First-principles data

CdZn2S3 in R3, neutral Cd vacancy (site 1 of 2), 24-atom cell; DFT (PBE); mean outward relaxation of the nearest neighbours around the defect: -0.122 Å; largest displacement magnitude among host-lattice atoms: 0.145 Å